First-principles data

According to DFT-HSE06, rhombohedral Ni3 Pt1 Sr2 (R-3m) has a lowest optical phonon at the zone centre (negative if imaginary) of 79.73 cm⁻¹.
At the HSE12s level, L10 NbIr shows a density of states within about 0.2 eV of the Fermi level of 0.593 states/eV per atom and a mean Fermi velocity of 8.527 10⁵ m/s.
According to DFT-HSE06, MgPdBN (P4/nmm) has a calculated band gap of 0.00 eV.
At the DFT (LDA) level, trigonal Mo1 Se2 Sn2 Te4 (P3m1) shows a density of states within about 0.2 eV of the Fermi level of 0.486 states/eV per atom.